{"compound": "hexagonal FeCo2", "space_group": "P-6m2", "system": "biaxial ε∥ = +2.4%, (0001) plane", "method": "GGA-PBEsol", "average volume per atom [Å^3/atom]": 10.8}
{"compound": "orthorhombic MoAg", "space_group": "Cmmm", "system": "biaxial ε∥ = -0.8%, (001) plane", "method": "MACE-MPA-0 (machine-learned potential)", "average volume per atom [Å^3/atom]": 16.4}
{"compound": "ZrSiC2", "space_group": "P3m1", "method": "GGA-PBEsol", "average volume per atom [Å^3/atom]": 13.1}
{"compound": "SrCaFe2O6", "space_group": "P4/mmm", "system": "+3% biaxial strain in the (100) plane", "method": "GGA-PBE", "remark": "doubtful", "strain energy Es [meV/atom]": 14.11}
{"compound": "tetragonal Sc2MnS4Cl2", "space_group": "I4/mmm", "system": "under +1.5% shear between [110] and [001]", "method": "GGA-PBE", "net magnetization [μ_B/atom]": 0.33}
{"compound": "rhombohedral NaKTaNbO6", "space_group": "R3", "method": "GGA-PBEsol", "electron effective mass m* [m_e]": 3.40}
{"compound": "cubic KAlHf2O6", "space_group": "Fm-3m", "method": "GGA-PBE", "Poisson's ratio (Hill)": 0.297, "polycrystalline P-wave velocity [km s⁻¹]": 6.256, "transverse sound velocity vt of the polycrystalline aggregate [km s⁻¹]": 3.358, "elastic Debye temperature θD [K]": 462.7}
{"compound": "Cs2InTiH6", "space_group": "Fm-3m", "method": "r²SCAN", "net magnetization [μ_B/atom]": 0.10}
{"compound": "hexagonal Mn3Ni3GeP2", "space_group": "P-6", "method": "GGA-PBEsol", "net magnetization [μ_B/atom]": 0.86}
{"compound": "tetragonal CsRbPb2Cl6", "space_group": "P4/mmm", "method": "GGA-PBEsol", "computed bandgap [eV]": 1.84}
{"compound": "monoclinic Sn2Si3Ge5", "space_group": "Cm", "system": "biaxial ε∥ = +1.2%, (100) plane", "method": "PET-OMAD-S (machine-learned potential)", "strain energy Es [meV/atom]": 2.667, "average in-plane stress (tensile positive) [GPa]": 1.471}
{"compound": "orthorhombic Ga2Al2P3As", "space_group": "Amm2", "system": "under +5.4% shear between [001] and [010]", "method": "HSE06@PBE", "computed bandgap [eV]": 1.77}